DFT results

At the PBE0-D3(BJ) on r²SCAN+rVV10 geometries level, the reaction Si-Si + HBr → Si-Br + H-Si of one molecule with one Si-Si bond in amorphous Si₄₀O₇₀ (SiOₓ, x = 1.75) (attack on Si bonded to 3 O and 1 Si at one representative 2.38 Å bond, displacing Si bonded to 3 O and 1 Si at 107°, 108° and 118° to the breaking bond) (remark: barely checked against measurements; the glass is a bond-switching model; other bonds change too; probably about 0.2 eV too low, to judge by coupled cluster on molecules) shows an E_TS (vs. free gas + empty glass) of 1.59 eV and a barrier height from the molecule's lowest-energy configuration adjacent to the bond of 1.49 eV.